Calculated properties

r2SCAN run on Co₃P₄Y₂ (P4̄m2) finished: calculated band gap = 0.00 eV
HSE06 run on KScSe₄Sr₂ (Cmmm) finished: calculated band gap = 2.61 eV
HSE06 run on B₃H₂NO₄ (C2) finished: calculated band gap = 9.15 eV
G0W0 with spin-orbit coupling run on FeSbS (P21/c) finished: calculated band gap = 0.89 eV
r2SCAN run on half-Heusler VRuSb (F-43m) finished: calculated band gap = 0.45 eV
r2SCAN+U run on MnO₇SbSm₂ (Imma) (remark: 4f levels left out) finished: calculated band gap = 0.58 eV
r2SCAN+rVV10 run on AuCsI₂ (I4̄2m) finished: calculated band gap = 2.84 eV
HSE06 run on CsI₄LiMg (I4̄) finished: calculated band gap = 5.00 eV
r2SCAN run on MgPH2Br (Pmm2) finished: calculated band gap = 3.75 eV
HSE06 run on Ga₂P₄Sr₃ (C2/c) finished: calculated band gap = 1.78 eV
HSE06 run on BiCs₂F₆K (Fm3̄m) finished: calculated band gap = 6.32 eV
r2SCAN run on PPb₃Zr₅ (P6₃/mcm) finished: calculated band gap = 0.00 eV
r2SCAN+rVV10 run on Fr5I3BrCl (P4mm) finished: calculated band gap = 4.04 eV
r2SCAN+U run on IrMnO₆Sr₂ (I4/m) finished: calculated band gap = 0.00 eV
HSE06 run on K2HgIBr3 (P21) finished: calculated band gap = 3.39 eV
HSE06 run on ZnHfN2 (R-3m) finished: calculated band gap = 2.60 eV